Simulation summary

When trigonal scandium oxysulfide (P-3m1) is calculated with r²SCAN, the frequency of the strongest IR mode is 409 cm^-1, the IR intensity of the most intense mode is 2774 km/mol, the total integrated IR intensity is 5230 km/mol and the highest longitudinal-optic (LO) polar mode frequency is 627 cm^-1. When NaBa3TaO6 (R-3c) (at 600 K) is calculated with r²SCAN, the frequency ω at which the normalized cumulative κL of 100 nm grains reaches 50% is 53 cm^-1 and the frequency ω at which the normalized cumulative κL of 100 nm grains reaches 90% is 235 cm^-1.